DFT results

Compound, Symmetry, Method, Remark, Result
NpV2PoO8, "Imm2, no. 44", r²SCAN, "One compound that might be among its lowest competing phases, V2Po4O9 (structure by analogy, space group Pnma, with 120 atoms in its primitive cell), went uncalculated, so the energy above the hull may be too low", convex hull distance ΔE_hull 74 meV atom⁻¹
C5H15NO7P2, "P-1, no. 2", r2SCAN+rVV10, -, convex hull distance ΔE_hull 106 meV atom⁻¹; atomization energy per atom 4.33 eV atom⁻¹; crystal density 1.72 g/cm^3
FeB4O7, "P21/m, no. 11", r2SCAN+U, -, me* (DOS) 27 m0; effective conduction band density of states (300 K) 3.5e+21 cm⁻³; ΔE to next CB (same spin) 0.02 eV; DOS effective mass m*_DOS (holes) 28 m0; valence band effective density of states Nv at 300 K 3.7e+21 cm⁻³; spacing between the uppermost valence band and the next one of like spin 0.00 eV
barium cuprate, "P3121, no. 152", r²SCAN, -, Pugh's ratio B/G 3.29; longitudinal sound velocity vL 4.58 km s⁻¹; transverse elastic wave velocity vt 2.13 km s⁻¹; Debye-averaged speed of sound 2.40 km s⁻¹; θD 281 K; minimum lattice thermal conductivity κ_min 0.76 W/m·K